PBEsol, quasi-harmonic to first order predicts that rock-salt ZrN has a direction-averaged linear CTE at 300 K from PBEsol of 6.4 ppm/K, a DFT-PBEsol average linear TEC in the range 300–1000 K of 7.6 ppm/K, an average Grüneisen parameter at 300 K (PBEsol) of 1.80 and a PBEsol thermal pressure coefficient at 300 K of 5.03 MPa/K. When it is measured, the linear thermal expansion coefficient is 7.24 10⁻⁶/K (293 to 1373 K, porosity 4.4%).